Calculated properties

At the DFT-r2SCAN level, CoIn2TiO6 [R3] (remark: doubtful) shows a hole effective mass (harmonic mean over directions) of 4.963 m_e.